BaMg₃Sn₃ [P2₁/m]
functional: DFT-r2SCAN
calculated band gap with spin-orbit coupling: 0.00 eV